Simulation summary

Hf3Mn8In intermetallic (P3m1, no. 156) by DFT-r2SCAN → density of states at the Fermi energy including spin-orbit interaction 0.68 per eV per atom
La4InBiO (Cmcm) by r2SCAN+rVV10 → density of states at the Fermi energy including spin-orbit interaction 0.68 per eV per atom
HfIrGe (P-62m) by DFT-r2SCAN → density of states at the Fermi energy including spin-orbit interaction 0.14 per eV per atom
Pd5AuTe (P4/mmm) by DFT-r2SCAN → density of states at the Fermi energy including spin-orbit interaction 0.48 per eV per atom